DFT results

Ba2Pd4AuBi3 [P-4m2] | r2SCAN+SOC | density of states within about 0.2 eV of the Fermi level: 0.483 states/eV per atom